Calculations on triclinic Mg₈V₅O₁₆ (space group P1, no. 1) with r2SCAN with the gap of HSE06, with independent particles yield a film's extinction coefficient k at 248 nm of 0.40 and a film's refractive index n at 248 nm of 2.20. With r2SCAN+U with the gap of HSE06, with independent particles, we obtain for orthorhombic SnVO₄ (space group Cmmm, no. 65) a film's extinction coefficient k at 248 nm of 0.83 and a film's refractive index n at 248 nm of 2.62. With r2SCAN, with independent particles, we obtain for LiYSn (space group P-62m) a film's extinction coefficient k at 248 nm of 1.90 and a film's refractive index n at 248 nm of 1.76. Calculations on monoclinic TlSr₂BiO₆ (space group C2/m, no. 12) with r2SCAN with the gap of HSE06, with independent particles yield a film's extinction coefficient k at 248 nm of 0.57 and a film's refractive index n at 248 nm of 2.16. Calculations on Cu3Ag2 (space group P4/nmm) with r2SCAN, with independent particles yield a film's extinction coefficient k at 248 nm of 1.67 and a film's refractive index n at 248 nm of 1.40. With r2SCAN+U with the gap of HSE06, with independent particles, we obtain for orthorhombic NaV₂O₄ (space group Pmmn, no. 59) a film's extinction coefficient k at 248 nm of 0.31 and a film's refractive index n at 248 nm of 2.48. With r2SCAN, with independent particles, we obtain for tetragonal AcIn₅ (space group P4/mmm, no. 123) a film's extinction coefficient k at 248 nm of 2.32 and a film's refractive index n at 248 nm of 0.69. With r2SCAN, with independent particles, we obtain for La3ZrPd12 (space group Im-3m) a film's extinction coefficient k at 248 nm of 2.71 and a film's refractive index n at 248 nm of 2.10. With r2SCAN+U with the gap of HSE06, with independent particles, we obtain for triclinic Na₂Cu₅Si₄O₁₄ (space group P1̄, no. 2) a film's extinction coefficient k at 248 nm of 0.29 and a film's refractive index n at 248 nm of 1.89. Calculations on Y3Pd2Au3 (space group P4/mmm) with r2SCAN, with independent particles yield a film's extinction coefficient k at 248 nm of 2.24 and a film's refractive index n at 248 nm of 2.32. With r2SCAN+U, with independent particles, we obtain for monoclinic IrVO₅ (space group C2/c, no. 15) a film's extinction coefficient k at 248 nm of 1.31 and a film's refractive index n at 248 nm of 2.16. With r2SCAN, with independent particles, we obtain for orthorhombic Dy₄CoCu₃ (space group Pmm2, no. 25) a film's extinction coefficient k at 248 nm of 2.12 and a film's refractive index n at 248 nm of 1.41. Calculations on trigonal Hf₂NbC₃ (space group P3̄m1, no. 164) with r2SCAN, with independent particles yield a film's extinction coefficient k at 248 nm of 2.57 and a film's refractive index n at 248 nm of 2.66. With r2SCAN+rVV10, with independent particles, we obtain for rhombohedral AgAsSe₂ (space group R3̄m, no. 166) a film's extinction coefficient k at 248 nm of 2.36 and a film's refractive index n at 248 nm of 0.60. Calculations on Ca3FeMoO7 (space group Cm) with r2SCAN+U with the gap of HSE06, with independent particles yield a film's extinction coefficient k at 248 nm of 1.19 and a film's refractive index n at 248 nm of 2.18. With r2SCAN, with independent particles, we obtain for tetragonal LiNpSb₂ (space group P4/nmm, no. 129) a film's extinction coefficient k at 248 nm of 2.23 and a film's refractive index n at 248 nm of 2.06. With r2SCAN+U+rVV10 with the gap of HSE06, with independent particles, we obtain for rhombohedral InCr(BO₃)₂ (space group R3̄, no. 148) a film's extinction coefficient k at 248 nm of 0.01 and a film's refractive index n at 248 nm of 2.15. Calculations on hexagonal Ca₅As₃ (space group P6₃/mcm, no. 193) with r2SCAN, with independent particles yield a film's extinction coefficient k at 248 nm of 1.79 and a film's refractive index n at 248 nm of 1.81. With r2SCAN, with independent particles, we obtain for orthorhombic Co₅Ru₂Si (space group Pbam, no. 55) a film's extinction coefficient k at 248 nm of 2.47 and a film's refractive index n at 248 nm of 1.44. Calculations on orthorhombic NaSrZn₂GaSi (space group Fmmm, no. 69) with r2SCAN, with independent particles yield a film's extinction coefficient k at 248 nm of 2.12 and a film's refractive index n at 248 nm of 1.34. With r2SCAN+U with the gap of HSE06, with independent particles, we obtain for YCu3O2(SeO3)2Cl (space group Pmmn) a film's extinction coefficient k at 248 nm of 0.35 and a film's refractive index n at 248 nm of 2.22. With r2SCAN+U with the gap of HSE06, with independent particles, we obtain for lepidocrocite (iron oxyhydroxide) (space group Cmc2₁, no. 36) a film's extinction coefficient k at 248 nm of 0.76 and a film's refractive index n at 248 nm of 2.49. Calculations on CdI2-type silicon disulfide with r2SCAN with the gap of HSE06, with independent particles yield a film's extinction coefficient k at 248 nm of 0.34 and a film's refractive index n at 248 nm of 3.47. Calculations on tetragonal SmNi₂Ge₂ (space group I4/mmm, no. 139) with r2SCAN, with independent particles yield a film's extinction coefficient k at 248 nm of 2.02 and a film's refractive index n at 248 nm of 2.53. With r2SCAN with the gap of HSE06, with independent particles, we obtain for rhombohedral Sr₃InIrO₆ (space group R3̄c, no. 167) a film's extinction coefficient k at 248 nm of 0.30 and a film's refractive index n at 248 nm of 2.37. With r2SCAN with the gap of HSE06, with independent particles, we obtain for monoclinic GaRuO₄ (space group P2₁/c, no. 14) a film's extinction coefficient k at 248 nm of 1.03 and a film's refractive index n at 248 nm of 1.81. Calculations on monoclinic NaAu₃O₄ (space group P2₁/c, no. 14) with r2SCAN with the gap of HSE06, with independent particles yield a film's extinction coefficient k at 248 nm of 1.16 and a film's refractive index n at 248 nm of 2.40. Calculations on orthorhombic Ag₂HgGeO₄ (space group Fmm2, no. 42) with r2SCAN, with independent particles yield a film's extinction coefficient k at 248 nm of 0.67 and a film's refractive index n at 248 nm of 2.11. Calculations on AgTi3Se6 (space group R-3) with r2SCAN, with independent particles yield a film's extinction coefficient k at 248 nm of 1.91 and a film's refractive index n at 248 nm of 1.78. Calculations on monoclinic Hf₂ZrC₂ (space group C2/m, no. 12) with r2SCAN, with independent particles yield a film's extinction coefficient k at 248 nm of 1.64 and a film's refractive index n at 248 nm of 2.31. With r2SCAN, with independent particles, we obtain for orthorhombic Pd₄InGe (space group Pmc2₁, no. 26) a film's extinction coefficient k at 248 nm of 1.82 and a film's refractive index n at 248 nm of 1.83. With r2SCAN with the gap of HSE06, with independent particles, we obtain for orthorhombic K₂MnTe₂ (space group Ibam, no. 72) a film's extinction coefficient k at 248 nm of 0.98 and a film's refractive index n at 248 nm of 2.41.